First-principles data

## Sb3 Sc1 Se3 Te3 [R3m, #160]
rev-vdW-DF2 results
remark: doubtful: it includes the strain energy of another functional's geometry
E_form: -0.5 eV/atom

## ordered W0.75Mo0.25S0.5Se1.5 [P3m1, #156], ε_[1-100] = -3%, uniaxial
PBE+D3(BJ) results
average Poisson strain: 0.532 %

## F1 Hg1 [P63mc, #186]
LDA results
average DOS within approximately ±0.2 eV of the Fermi level: 0.296 states/eV per atom
Fermi-surface average of vF: 6.820 10⁵ m/s

## C1 Co2 S1 W2 [Pmn21, #31]
r2SCAN results
calculated bandgap: 0.0 eV